{"formula": "Be2P6Zn", "sg": "P-1, No. 2", "xc": "r2SCAN", "G [GPa]": 63, "Young's modulus E [GPa]": 152}
{"formula": "LuHO (lutetium oxyhydride)", "sg": "F-43m, No. 216", "xc": "an estimate of Ce³⁺'s light (r2SCAN+U ΔSCF and a learned potential's force constants)", "estimated Stokes shift of the Ce³⁺ emission [eV]": 0.25, "estimated bandwidth of each component of the Ce³⁺ emission doublet at 300 K [meV]": 271}